cubic ordered Cs$_{0.75}$Na$_{0.25}$Cl in Pm$\bar{3}$m
functional: GGA-PBEsol
formation energy: -1.9 eV per atom

trigonal Y$_{3}$TlZn$_{2}$ in P$\bar{3}$m1
functional: PET-OMAD-S (machine-learned potential)
bulk modulus: 61 GPa

trigonal ordered Sc$_{0.5}$In$_{0.5}$N in P3m1
functional: HSE
theoretical band gap: 2.2 eV

osbornite (TiN)
functional: GGA-PBEsol
phonon-limited resistivity at 300 K: 14 μΩ cm
observed: resistivity = 25 μΩ cm (rock-salt)

orthorhombic Ta$_{2}$CSi in Pmm2
functional: MACE-MPA-0 (machine-learned potential)
remark: without LO-TO splitting
highest zone-center phonon: 386 cm⁻¹

trigonal CaAlSiH in P3m1, ε$_{biax}$ = -3% in the (0001) plane
functional: PBEsol on HSE06 bands with spin–orbit coupling
remark: doubtful
electron mobility at 300 K (mean over directions): 187.2 cm²/(V s)
electron mobility at 300 K (in the strained plane, on average): 243.0 cm²/(V s)
electron mobility at 300 K (normal to the strained plane): 75.39 cm²/(V s)

tetragonal RuO$_{2}$ in P4$_{2}$/mnm, [001] axis strained uniaxially by +0.5%
functional: SevenNet-l3i5 (machine-learned potential)
energy relative to the unstrained cell: 0.235 meV/atom
uniaxial stress, positive in tension: 1.354 GPa

AlB3N4 in P-43m, +1.12% shear strain between [110] and [001]
functional: MACE-MPA-0 (machine-learned potential)
energy relative to the unstrained cell: 0.714 meV/atom
shear stress: 2.895 GPa